Calculated properties

1. Sb2AsTeS in C2/m: r²SCAN+D3(BJ) ρ_calc 5.742 g/cm3, nearest-neighbor distance averaged over all atoms 2.569 Å, unit-cell parameter a 11.34 Å, lattice parameter b 4.071 Å, unit-cell parameter c 13.08 Å, β (conventional cell) 113.7 deg
2. CdMg₅Te₆ in Cm: DFT (r2SCAN) ρ_calc 4.070 g/cm3, nearest-neighbor distance averaged over all atoms 2.799 Å, unit-cell parameter a 23.79 Å, lattice parameter b 4.585 Å, unit-cell parameter c 7.478 Å, β (conventional cell) 90.01 deg
3. Y₃MnAl₃SiGe in P-6: DFT (PBEsol) ρ_calc 4.922 g/cm3, nearest-neighbor distance averaged over all atoms 2.710 Å, unit-cell parameter a 6.856 Å, unit-cell parameter c 4.172 Å, mean separation ⟨d⟩ between germanium and its 9 closest neighbors 2.866 Å, mean separation ⟨d⟩ between silicon and its 9 closest neighbors 2.848 Å
4. Ba₅S₄Te in I4/m: hybrid DFT (HSE06) ρ_calc 4.472 g/cm3, nearest-neighbor distance averaged over all atoms 3.163 Å, unit-cell parameter a 10.32 Å, unit-cell parameter c 6.573 Å, mean separation ⟨d⟩ between sulfur and its 6 closest neighbors 3.247 Å
5. RbKScSbTe4 in P2/m: DFT (r2SCAN) ρ_calc 4.711 g/cm3, nearest-neighbor distance averaged over all atoms 3.150 Å, unit-cell parameter a 7.703 Å, lattice parameter b 4.411 Å, unit-cell parameter c 8.689 Å, β (conventional cell) 106.8 deg
6. Ir10CoAu in C2/m: DFT (r2SCAN) ρ_calc 21.14 g/cm3, nearest-neighbor distance averaged over all atoms 2.676 Å, unit-cell parameter a 7.704 Å, lattice parameter b 7.689 Å, unit-cell parameter c 6.088 Å, β (conventional cell) 108.4 deg
7. BaSrFe₂Rh₂P₄ in C222: DFT (r2SCAN) ρ_calc 6.054 g/cm3, nearest-neighbor distance averaged over all atoms 2.475 Å, unit-cell parameter a 5.469 Å, lattice parameter b 12.22 Å, unit-cell parameter c 5.469 Å, mean separation ⟨d⟩ between barium and its 22 closest neighbors 3.608 Å
8. Cd₄Sn₄Se₅STe₂ in I4mm: DFT (r2SCAN) ρ_calc 6.342 g/cm3, nearest-neighbor distance averaged over all atoms 2.830 Å, unit-cell parameter a 5.924 Å, unit-cell parameter c 23.98 Å, mean separation ⟨d⟩ between selenium and its 6 closest neighbors 2.971 Å, mean separation ⟨d⟩ between sulfur and its 6 closest neighbors 2.943 Å
9. YNbN₂O in Ima2: DFT (PBEsol) ρ_calc 6.120 g/cm3, nearest-neighbor distance averaged over all atoms 2.036 Å, unit-cell parameter a 7.770 Å, lattice parameter b 5.595 Å, unit-cell parameter c 5.638 Å, mean separation ⟨d⟩ between niobium and its 6 closest neighbors 2.055 Å
10. Pd₂PtAl in P4/mmm: DFT (r2SCAN) ρ_calc 12.37 g/cm3, nearest-neighbor distance averaged over all atoms 2.727 Å, mean separation ⟨d⟩ between platinum and its 12 closest neighbors 2.743 Å, mean separation ⟨d⟩ between palladium and its 12 closest neighbors 2.743 Å
11. Ti₆NbMoCo₄ in I4/mmm: DFT (r2SCAN) ρ_calc 7.005 g/cm3, nearest-neighbor distance averaged over all atoms 2.609 Å, unit-cell parameter a 4.294 Å, unit-cell parameter c 18.30 Å, mean separation ⟨d⟩ between molybdenum and its 8 closest neighbors 2.718 Å, mean separation ⟨d⟩ between niobium and its 8 closest neighbors 2.718 Å
12. TaCoRu in Imma: DFT (PBEsol) ρ_calc 13.81 g/cm3, nearest-neighbor distance averaged over all atoms 2.548 Å, unit-cell parameter a 4.782 Å, lattice parameter b 4.983 Å, unit-cell parameter c 6.883 Å, mean separation ⟨d⟩ between cobalt and its 6 closest neighbors 2.422 Å
13. Ta₂CrFeRu₂ in C2/m: DFT (PBEsol) ρ_calc 13.23 g/cm3, nearest-neighbor distance averaged over all atoms 2.541 Å, unit-cell parameter a 8.281 Å, lattice parameter b 5.104 Å, unit-cell parameter c 4.805 Å, β (conventional cell) 123.9 deg
14. MnRu₃In₄Sn₄ in P4: DFT (PBEsol) ρ_calc 9.084 g/cm3, nearest-neighbor distance averaged over all atoms 2.729 Å, unit-cell parameter a 6.436 Å, unit-cell parameter c 5.702 Å, mean separation ⟨d⟩ between ruthenium and its 10 closest neighbors 2.777 Å, mean separation ⟨d⟩ between manganese and its 10 closest neighbors 2.796 Å
15. NiPd2Sn4 in P1: DFT (r2SCAN) ρ_calc 8.987 g/cm3, nearest-neighbor distance averaged over all atoms 2.689 Å, mean separation ⟨d⟩ between nickel and its 8 closest neighbors 2.730 Å, mean separation ⟨d⟩ between palladium and its 8 closest neighbors 2.756 Å
16. Sr2Sn2ZnCdSb4 in Cm: DFT (r2SCAN) ρ_calc 5.835 g/cm3, nearest-neighbor distance averaged over all atoms 2.965 Å, unit-cell parameter a 17.46 Å, lattice parameter b 4.789 Å, unit-cell parameter c 7.335 Å, β (conventional cell) 90.80 deg
17. Ga2Sn4BiAs in I-4: DFT (r2SCAN) ρ_calc 5.927 g/cm3, nearest-neighbor distance averaged over all atoms 2.687 Å, unit-cell parameter a 6.300 Å, unit-cell parameter c 12.68 Å, mean separation ⟨d⟩ between bismuth and its 4 closest neighbors 2.925 Å, mean separation ⟨d⟩ between arsenic and its 4 closest neighbors 2.720 Å
18. MnCoPdAu₆ in Cm: DFT (r2SCAN) ρ_calc 15.77 g/cm3, nearest-neighbor distance averaged over all atoms 2.796 Å, unit-cell parameter a 8.949 Å, lattice parameter b 4.031 Å, unit-cell parameter c 8.571 Å, β (conventional cell) 107.3 deg
19. Mg3Zn3S5Se in P1: hybrid DFT (HSE06) ρ_calc 3.226 g/cm3, nearest-neighbor distance averaged over all atoms 2.384 Å, unit-cell parameter a 6.856 Å, lattice parameter b 6.871 Å, unit-cell parameter c 7.525 Å, mean separation ⟨d⟩ between zinc and its 4 closest neighbors 2.380 Å
20. Ag4Hg2SiGeS2Te6 in Cm: hybrid DFT (HSE06) ρ_calc 6.089 g/cm3, nearest-neighbor distance averaged over all atoms 2.484 Å, unit-cell parameter a 12.12 Å, lattice parameter b 8.719 Å, unit-cell parameter c 9.102 Å, β (conventional cell) 91.67 deg
21. CuPt₃Co₄O₈ in R-3m: DFT (r2SCAN) ρ_calc 10.36 g/cm3, nearest-neighbor distance averaged over all atoms 1.916 Å, unit-cell parameter a 5.624 Å, unit-cell parameter c 17.78 Å, mean separation ⟨d⟩ between platinum and its 2 closest neighbors 1.995 Å, mean separation ⟨d⟩ between copper and its 2 closest neighbors 1.959 Å
22. Y₂Pd₆Si in R-3m: DFT (r2SCAN) ρ_calc 8.899 g/cm3, nearest-neighbor distance averaged over all atoms 2.495 Å, unit-cell parameter a 5.690 Å, unit-cell parameter c 16.86 Å, average nearest-neighbor distance for palladium atoms 2.374 Å
23. Mn₂VCo₆Ge₃ in Immm: DFT (r2SCAN) ρ_calc 8.704 g/cm3, nearest-neighbor distance averaged over all atoms 2.451 Å, unit-cell parameter a 4.048 Å, lattice parameter b 5.694 Å, unit-cell parameter c 12.12 Å, mean separation ⟨d⟩ between manganese and its 8 closest neighbors 2.490 Å
24. TaTi₃V₆W₂ in R3m: DFT (r2SCAN) ρ_calc 9.006 g/cm3, nearest-neighbor distance averaged over all atoms 2.673 Å, unit-cell parameter a 5.071 Å, unit-cell parameter c 24.78 Å, mean separation ⟨d⟩ between tantalum and its 16 closest neighbors 3.005 Å, mean separation ⟨d⟩ between titanium and its 16 closest neighbors 3.004 Å